Simulation summary

monoclinic Ag$_2$HgGeSe$_2$S$_2$ (Pc), carriers: holes / HSE06 / hole mass in HSE06, in the lightest direction 0.97 mₑ / hole mass in HSE06, in the heaviest direction 1.26 mₑ / assured density-of-states mass of the holes in HSE06 0.96 mₑ / complexity factor of the holes in HSE06 0.9 / assured complexity factor of the holes in HSE06 0.8 / least vertical distance from the holes' band to the next, near its edge, in HSE06 0.05 eV
orthorhombic CuMgInTe$_3$ (C222$_1$), carriers: holes / HSE06 / hole mass in HSE06, in the lightest direction 0.51 mₑ / hole mass in HSE06, in the heaviest direction 0.61 mₑ / assured density-of-states mass of the holes in HSE06 0.70 mₑ / complexity factor of the holes in HSE06 1.5 / assured complexity factor of the holes in HSE06 1.5 / least vertical distance from the holes' band to the next, near its edge, in HSE06 0.02 eV